Simulation summary

- Na2SiO3 (Cmc21), +2.4% biaxial strain in the (010) plane, other dimensions held: PBEsol electron band mass 0.46 m_e
- WMoS3Te (P3m1): PBE+D3(BJ) a 3.230 Å, c-axis length 12.52 Å, density 7.393 g/cm3, average nearest-neighbor distance ⟨d$_{NN}$⟩ 2.461 Å, shortest Mo nearest-neighbour distance 2.397 Å, maximum distance from Mo to its first-shell neighbors 2.702 Å